Calculated properties

Q: What does r2SCAN+D3(BJ) give for Na substituting for Sr in SrPdSb (I41md) (1 in 10)?
A: The density of states within about 0.4 eV of the Fermi level is 0.435 states/eV per atom.

Q: What does DFT (PBEsol) give for Rh3Cu (C2/m)?
A: The density of states within about 0.4 eV of the Fermi level is 1.457 states/eV per atom.

Task: estimate the DFT (PBEsol) result for a Sc atom occupying a Ta lattice site (site 2 of 4) in Ta$_8$RuAlC$_6$ (P$\bar{6}$m2, #187) (3.12% Sc).
Answer: density of states within about 0.4 eV of the Fermi level 0.323 states/eV per atom

Task: estimate the DFT (PBEsol) result for Ba$_4$AsSe$_2$ (Cmcm, #63).
Answer: density of states within about 0.4 eV of the Fermi level 0.571 states/eV per atom

Task: estimate the DFT (PBEsol) result for a S atom occupying a N lattice site in Hf$_2$CN (I4$_1$/amd, #141) (1 in 8).
Answer: density of states within about 0.4 eV of the Fermi level 0.228 states/eV per atom

Q: What does HISS give for WAl$_5$ (P6$_3$22, #182)?
A: The density of states within about 0.4 eV of the Fermi level is 0.149 states/eV per atom.

Q: What does hybrid DFT (HSE06) give for Co2HfSi2 (I4/mmm)?
A: The density of states within about 0.4 eV of the Fermi level is 0.289 states/eV per atom.

Task: estimate the hybrid DFT (HSE06) result for a Br atom occupying an O lattice site (4-fold site) in T′-La$_2$CuO$_4$ (12.5% Br).
Answer: density of states within about 0.4 eV of the Fermi level 0.170 states/eV per atom

Q: What does DFT (r2SCAN) give for a W atom occupying a Mo lattice site in Ti$_4$MoC$_4$N (R$\bar{3}$m, #166) (1 in 4)?
A: The density of states within about 0.4 eV of the Fermi level is 0.318 states/eV per atom.

Task: estimate the DFT (PBEsol) result for Sn4BiP2 (C2/m).
Answer: density of states within about 0.4 eV of the Fermi level 0.429 states/eV per atom

Task: estimate the DFT (r2SCAN) result for BaIrGe (P2$_1$3, #198).
Answer: density of states within about 0.4 eV of the Fermi level 0.580 states/eV per atom

Task: estimate the BLYP result for a neutral In antisite on the Cu site in AgCu$_4$In (F$\bar{4}$3m, #216) (24-atom cell).
Answer: density of states within about 0.4 eV of the Fermi level 0.330 states/eV per atom

Q: What does DFT (r2SCAN) give for a neutral Si vacancy in YbRh2Si2 (I4/mmm) (25-atom cell) (remark: doubtful)?
A: The density of states within about 0.4 eV of the Fermi level is 2.537 states/eV per atom.

Q: What does MS-PBEl give for a Cu atom occupying a Fe lattice site in FeRh$_2$Se$_4$ (P$\bar{1}$, #2) (1 in 4)?
A: The density of states within about 0.4 eV of the Fermi level is 0.353 states/eV per atom, the spin polarisation near the Fermi level is 6.73 %, the net spin moment of the cell is 1.352 μB and the largest spin moment on one atom is 1.577 μB.

Task: estimate the WC result for PtPdAgGa (P4mm, #99).
Answer: density of states within about 0.4 eV of the Fermi level 0.269 states/eV per atom

Q: What does r2SCAN+D3(BJ)-ATM give for the neutral Ti self-interstitial in Ti$_2$ZnO (P2$_1$/m, #11) (32-atom cell)?
A: The density of states within about 0.4 eV of the Fermi level is 0.584 states/eV per atom.

Q: What does MS-B86bl give for a Se atom occupying a Te lattice site in Nb$_3$Te (Pm$\bar{3}$n, #223) (6.25% Se)?
A: The density of states within about 0.4 eV of the Fermi level is 0.530 states/eV per atom.

Task: estimate the r2SCAN+SOC result for a Co atom occupying an Ir lattice site in Cu3Au-type NbIr$_3$ (4.17% Co).
Answer: density of states within about 0.4 eV of the Fermi level 0.430 states/eV per atom

Task: estimate the DFT (r2SCAN) result for a neutral Pt antisite on the Ag site in ZrPt$_6$Ag (P4/mmm, #123) (32-atom cell).
Answer: density of states within about 0.4 eV of the Fermi level 0.774 states/eV per atom

Q: What does r2SCAN+rVV10 give for ordered FeSi$_{0.5}$Ge$_{0.5}$ (P2$_1$, #4)?
A: The density of states within about 0.4 eV of the Fermi level is 0.637 states/eV per atom, the spin polarisation near the Fermi level is -52.73 % and the largest spin moment on one atom is 1.549 μB.

Q: What does DFT (LDA) give for a substitutional Co dopant in Au (Im$\bar{3}$m, #229) (6.25% Co)?
A: The density of states within about 0.4 eV of the Fermi level is 0.522 states/eV per atom, the spin polarisation near the Fermi level is -41.80 %, the net spin moment of the cell is 1.541 μB and the largest spin moment on one atom is 1.623 μB.

Q: What does r2SCAN+D3(BJ) give for a neutral Pt antisite on the Nb site (site 2 of 5) in Nb$_{14}$VPt (P4/mmm, #123) (32-atom cell)?
A: The density of states within about 0.4 eV of the Fermi level is 0.887 states/eV per atom.

Task: estimate the optB86b-vdW result for a N atom occupying a Se lattice site in Ni$_3$In$_2$Se$_2$ shandite (1 in 8).
Answer: density of states within about 0.4 eV of the Fermi level 0.498 states/eV per atom

Task: estimate the DFT (r2SCAN) result for a Si atom occupying a Ga lattice site in L12 Fe$_3$Ga (Pm$\bar{3}$m, #221) (1 in 8).
Answer: density of states within about 0.4 eV of the Fermi level 0.429 states/eV per atom, spin polarisation near the Fermi level -34.11 %, net spin moment of the cell 57.69 μB and largest spin moment on one atom 2.590 μB

Task: estimate the TM result for Ir substituting for Pt in RhPtCuAl (F-43m) (1 in 8) (remark: doubtful: the cell isn't fully relaxed).
Answer: density of states within about 0.4 eV of the Fermi level 0.521 states/eV per atom

Task: estimate the DFT (LDA) result for Hf6HgBiPb (P-6).
Answer: density of states within about 0.4 eV of the Fermi level 0.679 states/eV per atom

Task: estimate the DFT (PBEsol) result for SrCa2LaRu (P4/mmm).
Answer: density of states within about 0.4 eV of the Fermi level 0.890 states/eV per atom

Q: What does DFT (PBEsol) give for a neutral Ti antisite on the Pd site in TiCoPdGa (I$\bar{4}$m2, #119) (32-atom cell)?
A: The density of states within about 0.4 eV of the Fermi level is 0.592 states/eV per atom.

Task: estimate the HSEsol result for a neutral N interstitial in TaW (P-1) (32-atom cell).
Answer: density of states within about 0.4 eV of the Fermi level 0.501 states/eV per atom

Q: What does r2SCAN+SOC give for a neutral Sb-on-Zr antisite (17-fold site) in Zr5Sb3P (P63/mcm) (36-atom cell)?
A: The density of states within about 0.4 eV of the Fermi level is 0.526 states/eV per atom.

Q: What does r2SCAN+rVV10 give for a Mn atom occupying a Pt lattice site (site 1 of 4) in beta-NbPt$_3$ (8.33% Mn)?
A: The density of states within about 0.4 eV of the Fermi level is 0.480 states/eV per atom, the spin polarisation near the Fermi level is -14.53 %, the net spin moment of the cell is 3.355 μB and the largest spin moment on one atom is 3.844 μB.

Task: estimate the mTASK result for the neutral C interstitial in Hf$_2$InN (P6$_3$/mmc, #194) (32-atom cell).
Answer: density of states within about 0.4 eV of the Fermi level 0.292 states/eV per atom